Calculated properties

Within r²SCAN, Co substituting for Ir at the Σ5 (310)[001] symmetric tilt grain boundary in IrAl with the CsCl structure (Ir substitutional site, 2.1 Å off the boundary plane, 1 solute/0.85 nm²) (remark: not checked against measurements) is found to have a segregation energy E_seg (zero: solute substituting in bulk IrAl, negative: bound) of 0.64 eV.